At the HSEsol level, orthorhombic ZnHg₄Se₂Te₃ (space group Imm2) shows a volume per atom of 30.3 Å3/atom.
At the BLYP+D3(BJ) level, orthorhombic Sr₄SiGeO₈ (space group F222) shows a volume per atom of 15.8 Å3/atom.
At the SG4 level, BaIn4GeSi2 (space group P4/mmm) shows a volume per atom of 25.0 Å3/atom.
At the DFT-PBEsol level, ThCdNAs (space group R-3m) (-1.5% uniaxial strain along [11-20]) shows a volume per atom of 20.1 Å3/atom.
According to PET-OMAD-S (machine-learned potential), trigonal Al₃Cu₂ (space group P3̄m1) has a volume per atom of 14.5 Å3/atom.
At the PET-OMat-S (machine-learned potential) level, orthorhombic GaIn₄AsSb₄ (space group Imm2) (at 1.5 GPa) shows a volume per atom of 32.6 Å3/atom.
At the PET-OMat-S (machine-learned potential) level, orthorhombic TiNbSi₄ (space group Amm2) shows a volume per atom of 14.7 Å3/atom.
At the PET-OMAD-S (machine-learned potential) level, orthorhombic ordered CdSe₀.₆Te₀.₄ (space group Imm2) shows a volume per atom of 30.4 Å3/atom.